| crystal | case | theory | remark | electronic energy of the quintet relative to the triplet [eV] |
|---|---|---|---|---|
| gaseous MnCp(CO)(NH3) | name: ammine(carbonyl)(cyclopentadienyl)manganese | B2GP-PLYP-D3(BJ)//ωB97X-D3(BJ) | a ground state's spin is unsure; spin-contaminated | 0.04 |